Formula & Symmetry & Functional & Remark & Result \\
\hline
orthorhombic La$_2$Au$_3$In & Fmmm & DFT-r2SCAN & - & mean Bader basin volume (La) 22.2 Å³; mean Bader basin volume (Au) 27.0 Å³; mean Bader basin volume (In) 23.7 Å³ \\
monoclinic Sc$_2$MnFeSi$_2$C & Cm & DFT-r2SCAN & - & states at the Fermi level 0.39 per eV per atom \\
CaLaZn2Ga2 & P-3m1 & DFT-r2SCAN & - & reflectance (450 nm) 47 %; reflectance (550 nm) 54 %; reflectance (633 nm) 57 %; reflectance (650 nm) 57 % \\
rhombohedral Ba$_7$In$_{10}$ & R-3m & DFT-r2SCAN & - & bulk modulus 29 GPa \\
hexagonal Ti$_2$PdAs$_2$ & P6$_3$/mmc & DFT-r2SCAN & - & formation energy -0.71 eV/atom \\
orthorhombic V$_3$FeRu$_2$ & Cmmm & DFT-r2SCAN & - & net magnetic moment 0.00 μB/atom \\
cubic TiAuZn$_2$ & F-43m & DFT-r2SCAN & - & states at the Fermi level per eV per atom of its element (Ti 3d) 1.26; states at the Fermi level per eV per atom of its element (Au 5d) 0.13; states at the Fermi level per eV per atom of its element (Zn 3d) 0.008 \\
orthorhombic Sc$_3$SeS$_2$ & Immm & DFT-r2SCAN & - & colour CIELAB (L*) 80; colour CIELAB (a*) -2; colour CIELAB (b*) 48; colour CIELAB (C*) 48 \\
cubic La$_{17}$Al$_4$Si$_9$N$_{33}$ & F-43m & r²SCAN shifted to the HSE06 gap & - & direct absorption at 589 nm 0.00 per μm; efficiency of an ideal solar cell 0.5 μm thick by direct absorption 5.4 % \\
orthorhombic HfZrZn$_3$ & Cmcm & DFT-r2SCAN & - & bulk modulus 118 GPa \\
V2AuC & P63/mmc & DFT-r2SCAN & metallic, and in good metals electrons carry most of the heat & bulk over shear modulus 2.12; longitudinal sound speed 5.63 km/s; transverse sound speed 3.03 km/s; mean sound speed 3.39 km/s; Debye temperature 436 K; minimum lattice thermal conductivity 1.2 W/(m K) \\
Sr$_3$Y$_2$Ge$_3$O$_{12}$ garnet & - & DFT-r2SCAN & - & nearest neighbours (Ge–O) 1.77 Å; nearest neighbours (Y–O) 2.25 Å; nearest neighbours (Sr–O) 2.56 Å \\